Crystal, Space group, Case, Functional, Result
TiSi2, Cmcm, "S trapped at a vacancy of Si, the lowest of the inequivalent Si sites, S next to 8 Si and 4 Ti", r2SCAN, d_min(S-Si) 2.59 Å; d_min(S-Ti) 2.60 Å; d(S–V_Si) with the vacancy at the nearest ideal Si site 0.01 Å
MoSi₂ (molybdenum disilicide), I4/mmm, "Sᵢ defect, most stable site, S next to 3 Si and 3 Mo, host Si displaced off the lattice sites", r2SCAN, d_min(S-Si) 2.06 Å; d_min(S-Mo) 2.34 Å; d(S–V_Si) with the vacancy at the nearest ideal Si site 0.70 Å